Calculated properties

RuMoN2 (R-3m) by DFT (r2SCAN) -> D_calc 9.451 g/cc, avg. NN distance rNN 2.148 Å, a 3.183 Å, lattice parameter c 13.52 Å, mean Ru-site bond distance (CN = 6) 2.140 Å
TaMo2W3Al2 (C2), under biaxial strain of -0.5% in the (001) plane by DFT (r2SCAN) -> mean atomic volume 15.5 Å^3/atom
orthorhombic antiperovskite Sr3SiO, shear strain of +4.5% between the [010] and [001] directions by DFT-PBEsol (remark: doubtful: the gap is so narrow that the bands may be inverted) -> mh* (harmonic average over directions) 0.160 m_0
ordered AlP0.875As0.125 (Fmm2) by DFT-PBEsol -> B0 85 GPa